r2SCAN+rVV10//rev-vdW-DF2 run on the reaction Ru(cyclo[C(CH2CH2)CHCHCHCHCH])* → Ru* + cyclo[C(CH2CH2)CHCHCHCHCH]* on Ru(10-15) (remark: this method puts whole depositions too far uphill) finished: reaction energy with each species adsorbed separately = 0.24 eV